Computed values

compound & space group & case & functional & remark & quadrupole coupling constant of ⁶⁷Zn [MHz] & Voronoi spin population of the atom [electrons] \\
\hline
zincite (ZnO) & - & nitrogen-nitrogen pair (N$_\text{O}$–N$_\text{O}$), charge +1, spin 1/2, about C1 symmetry, nucleus: Zn with 3 O at 1.91 to 1.93 Å and 1 N at 2.10 Å, 2.1 Å from the atom with the most spin & DD-PBE0 on HSE06 geometries & this charge is never the stable one & 39.9 & 0.024 \\
InGaZnO4 & P2/m & Re on Ga's site, Ga and Zn ordered in rows, charge +3, spin 1/2, about Cs symmetry, nucleus: Zn with 4 O at 1.91 to 2.10 Å, 3.34 Å from the atom with the most spin, mean of 2 alike & DD-PBE0 on HSE06 geometries & - & 19.9 & 0.001 \\